compound & symmetry & system & functional & remark & result \\
\hline
amorphous InGaZnO$_{4}$ quenched at 3 K/ps & - & Ga atom (bonded to 4 O; 2.76 Å from the defect) at an O vacancy holding two H (charge 0; as two H on metals; the missing O was bonded to 1 In, 1 Ga and 1 Zn; nearest metals Zn at 2.1 Å, In at 2.1 Å, Zn at 2.7 Å, Ga at 3.0 Å and Ga at 3.1 Å) & r2SCAN & not checked against measurements; a learned potential made the glass; with the core hole its sign may differ & Ga 1s binding energy shift without final-state effects, relative to the Ga average in the defect-free film 0.27 eV; Ga 1s binding energy shift without final-state effects, relative to the same atom in the absence of the defect 0.00 eV \\
alpha-germanium telluride & R3m & $\mathrm{Ba_{Ge}}$, under the most favourable growth conditions for the dopant, Δμ_Ba = -4.39 eV and Δμ_Ge = 0 eV relative to the elemental phases & r²SCAN+rVV10 with HSE06 band edges & the defect may not keep this charge in a larger cell; not checked against measurements & energy of formation for net charge -2 with the electron chemical potential at the VBM 3.48 eV; energy of formation for net charge -3 with the electron chemical potential at the VBM 4.36 eV; energy of formation for net charge -4 with the electron chemical potential at the VBM 5.24 eV \\
SiMe3Cl adsorbed on bare hexagonal La2O3(0001) & - & coverage 0.83 per nm², reacted: split into SiC3H9 (on O) and Cl (on La), 1 Si-Cl bond opened & rev-vdW-DF2//r²SCAN+rVV10 & not checked against measurements; other products may be lower & adsorption energy of the reacted state relative to the gas-phase molecule (negative if exothermic) -1.96 eV \\
single Li interstitial in a-C:H with 36% H content & - & charge state +1, averaged over the lowest-energy site in each cell & r2SCAN & the glass is a bond-switching model & Bader charge of Li 0.90 e; net spin magnetization 0 μ_B \\
wurtzite Al0.75Sc0.25N with B on 8.33% of the cation sites & - & (0001) film at +2% biaxial strain, one quasi-random Al32Sc12B4N48 cell, single domain & LDA & not checked against measurements & C11 280 GPa; C12 131 GPa; C13 122 GPa; C33 174 GPa; C44 110 GPa \\
V_O + F near the interface of a-HfO$_{2}$ on a-SiO$_{2}$ & - & 0.3 Å into the a-HfO$_{2}$ from interface 1 & HSE06 & one site in one model; this method missed its lab check & a$_{iso}$ (29Si, atom with the most spin, q = 0) -922.0 MHz \\
Pt vacancy on Al/Pt-terminated fluorite PtAl2(110) & - & unreconstructed & PBEsol + transition-state theory with r²SCAN vibrations & the same calculation in r2SCAN missed its lab check on pure metals' adatoms; a lower path may exist; may not be converged with the cell's size; this ideal face wouldn't be stable in equilibrium & base-10 logarithm of the defect diffusion coefficient (cm²/s) parallel to [$\bar{1}$10] at 300 °C -15.0; log10 of the surface diffusion coefficient for mass transport times layer thickness, δD_s in cm³/s, at 100 °C along [$\bar{1}$10] for the stoichiometric crystal -39.4; log10 of the surface diffusion coefficient for mass transport times layer thickness, δD_s in cm³/s, at 300 °C along [$\bar{1}$10] for the stoichiometric crystal -28.6; log10 of the surface diffusion coefficient for mass transport times layer thickness, δD_s in cm³/s, at 400 °C along [$\bar{1}$10] for the stoichiometric crystal -25.6 \\
amorphous TiO2 with 4.1 OH per nm² & - & aniline adsorbed, 1.46 nm² cell & HSE06-D3(BJ)//r²SCAN+rVV10 & not checked against measurements; one patch of a glass that a learned potential made & molecular E$_{ads}$, negative for exothermic adsorption -1.45 eV \\
antipolar Pbca-ZrO$_{2}$ with 3.12% of the host cations replaced by calcium and 1.56% of the oxygen sites left vacant to compensate & - & on a (111) polar-phase template at -2% epitaxial strain, in its own energetically favored orientation, one Zr$_{31}$CaO$_{63}$ quasirandom configuration & HSE06 on r²SCAN+rVV10 geometries & not checked against measurements & offset of the highest occupied level from that of the polar Pca2_1 film, aligned at the anions -0.13 eV; CBM relative to the polar Pca21 film's CBM, anion-aligned 0.04 eV \\
gas-phase DEA reaction H$_{2}$NO + e⁻ → HNO + H⁻ & - & - & r²SCAN-D4//ωB97X-D3(BJ) & not checked against measurements & 0 K thermochemical threshold energy 2.28 eV \\
h-BN-like bulk AlN (layers kept flat) with 16.7 cat.% B filling consecutive basal planes one at a time & - & no external stress, supercell composition Al$_{40}$B$_{8}$N$_{48}$ & r²SCAN+rVV10 & not checked against measurements & total energy relative to the wurtzite structure 372.8 meV per formula unit \\
monoclinic hafnium oxide & P2$_{1}$/c & $\mathrm{N_{O}}$, oxygen site having 3 hafnium neighbours, mean distance 2.08 Å, excess of spin-up over spin-down worth 0 μB at charge +3 and 1 μB at charge +2, charge +2 relaxed to a metastable form & DD-r²SCAN & one charge is never the lowest (negative U); a lower electronic state was found; one vibration describes it poorly; such values missed their lab check & Huang–Rhys factor S for relaxation in charge state +3 from the geometry of charge state +2 31; effective phonon frequency ħΩ for charge state +3 in the +3/+2 configuration coordinate diagram 62 meV; Huang–Rhys factor S for relaxation in charge state +2 from the geometry of charge state +3 130; effective phonon frequency ħΩ for charge state +2 in the +3/+2 configuration coordinate diagram 32 meV \\
gaseous TaH2 & - & name: tantalum dihydride & ωB97X-D3(BJ) & a ground state's spin is unsure & ω$_{harm}$ (mode 1 of 3, numbered by increasing wavenumber) 596 1/cm; ω$_{harm}$ (mode 2 of 3, numbered by increasing wavenumber) 1773 1/cm; ω$_{harm}$ (mode 3 of 3, numbered by increasing wavenumber) 1797 1/cm \\
the gas-phase dissociative ionization e⁻ + MoO2Cl(OMe) → MoOCl(OMe) + O⁺ + 2 e⁻ & - & - & ωB97M-V//ωB97X-D3(BJ) & not checked against measurements & 0 K thermochemical threshold energy 19.82 eV \\
shorted MIM capacitor with a wurtzite AlN(0001) dielectric and Pt(001) electrodes & - & 8 cation planes in the film, lattice mismatch taken up by straining the fcc platinum, sharp-interface monodomain model & TASK on r²SCAN+rVV10 geometries & not checked against measurements & out-of-plane electric field in the film (negative when opposite to the polarization) 1.1 MV/cm \\
one Cl adatom on bare c-TaN(100) (distorted) & - & - & transition-state theory on rev-vdW-DF2 & the same calculation in r2SCAN+rVV10 missed its lab check on barriers; a soft, vacancy-free slab, unlike the real crystal & single-path hopping rate in the most favourable direction at 25 °C 5.8e+06 s⁻¹; single-path hopping rate in the most favourable direction at 100 °C 7.8e+07 s⁻¹; single-path hopping rate in the most favourable direction at 250 °C 1.5e+09 s⁻¹; single-path hopping rate in the most favourable direction at 400 °C 7.7e+09 s⁻¹ \\